crystal  system  theory  remark  result
reaction Ir(Me-amd)(CO)2* → Ir(Me-amd)(CO)* + CO* on Ir(111) precovered with 11.2 Al per nm²  1.61 nm² cell, Me-amd: N,N'-dimethylacetamidinate  harmonic transition-state theory on r²SCAN+rVV10//rev-vdW-DF2  the same calculation in rev-vdW-DF2 missed its lab check on clean surfaces' barriers; the surface itself rearranges; an adsorbed state may be short-lived; the barrier may be far too high, as the path may not begin at the reactant's lowest pose; the search may have missed a lower arrangement of the layer; may be too fast, as any rise to the separated fragments isn't counted  log10 of the forward rate constant in s⁻¹ (200 °C) -6.1; log10 of the forward rate constant in s⁻¹ (300 °C) -2.6; log10 of the forward rate constant in s⁻¹ (400 °C) -0.1
reaction of adsorbed SiH$_4$ with adsorbed F to give adsorbed SiH$_3$ and adsorbed HF on Rh(111) pre-covered with 11.9 F atoms per nm²  lateral cell area: 1.01 nm²  harmonic transition-state theory on optB88-vdW//rev-vdW-DF2  the same calculation in rev-vdW-DF2 missed its lab check on clean surfaces' barriers; it may split as it lands; a lower path, on which other bonds change too, may exist  log10 of the forward rate constant in s⁻¹ (200 °C, per site at unit coverages) 2.4; log10 of the forward rate constant in s⁻¹ (300 °C, per site at unit coverages) 4.1; log10 of the forward rate constant in s⁻¹ (400 °C, per site at unit coverages) 5.3
elementary step MoO(C$_6$H$_6$)* + * → MoO* + C$_6$H$_6$* on Mo(110)  -  harmonic transition-state theory on rev-vdW-DF2  this method missed its lab check on barriers; an adsorbate's ring lies on the surface, and has nearly left its metal; the saddle has no imaginary mode on a rigid slab  log10 of the forward rate constant in s⁻¹ (200 °C) 6.1; log10 of the forward rate constant in s⁻¹ (300 °C) 7.3; log10 of the forward rate constant in s⁻¹ (400 °C) 8.1
reaction Ru(C6H6)(tmm)* → Ru(cyclo[CCHCHCHCHCH])(tmm)* + H* on Ru(0001) precovered with 7.5 CO per nm²  1.59 nm² cell, tmm: trimethylenemethane  harmonic transition-state theory on optB88-vdW//rev-vdW-DF2  the same calculation in rev-vdW-DF2 missed its lab check on clean surfaces' barriers; may be too fast, as any rise to the separated fragments isn't counted  log10 of the forward rate constant in s⁻¹ (200 °C) 5.0; log10 of the forward rate constant in s⁻¹ (300 °C) 6.4; log10 of the forward rate constant in s⁻¹ (400 °C) 7.4
RuH(PF$_3$)$_2$* → RuH(PF$_3$)* + PF$_3$* over CsCl-type RuSi(110) terminated by Ru and Si, Si precoverage 12.3 nm⁻²  lateral cell area: 0.97 nm²  harmonic transition-state theory on r²SCAN+rVV10//rev-vdW-DF2  the same calculation in rev-vdW-DF2 missed its lab check on clean surfaces' barriers; the surface itself rearranges  log10 of the forward rate constant in s⁻¹ (200 °C) 0.4; log10 of the forward rate constant in s⁻¹ (300 °C) 2.7; log10 of the forward rate constant in s⁻¹ (400 °C) 4.3; log10 of the backward rate constant in s⁻¹ (300 °C, per site at unit coverages) 5.2
SiBrI$_3$(a) → SiI$_3$(a) + Br(a) step on the C49-TiSi$_2$(021) slab terminated by Si (bulk cell with a < c < b)  -  harmonic transition-state theory on r²SCAN+rVV10//rev-vdW-DF2  the same calculation in rev-vdW-DF2 missed its lab check on barriers; a lower path, on which other bonds change too, may exist; further bonds break past the saddle  log10 of the forward rate constant in s⁻¹ (200 °C) 7.2; log10 of the forward rate constant in s⁻¹ (300 °C) 8.2; log10 of the forward rate constant in s⁻¹ (400 °C) 8.9; log10 of the reaction probability per collision from the gas (300 °C) -4.6